DFT results

With HSE, we obtain for the Si(Hf)-C(O) associate in HfZrO4 (HZO) (Pc) (polar orthorhombic phase, Hf and Zr in alternate (001) planes, charge -1, spin 1/2, on the O site with 2 Hf and 2 Zr at a mean 2.19 Å, about C1 symmetry, nucleus: Zr with 6 O at 2.04 to 2.28 Å and 1 C at 2.33 Å, 2.33 Å from the atom with the most spin) (remark: this charge is never the stable one; the isotropic part is numerically unsure by about 3 MHz; the isotropic part lacks core polarization) a ⁹¹Zr isotropic hyperfine coupling constant of -29.0 MHz.
Calculations on the Mg(Zr)-F(O) associate in monoclinic zirconium dioxide (P21/c) (charge 0, spin 1/2, on the O site with 3 Zr at a mean 2.09 Å, about C1 symmetry, nucleus: Zr with 7 O at 2.03 to 2.26 Å, 2.2 Å from the atom with the most spin) with HSE (remark: this charge is never the stable one; the isotropic part is numerically unsure by about 3 MHz; the isotropic part lacks core polarization) yield a ⁹¹Zr isotropic hyperfine coupling constant of 11.3 MHz.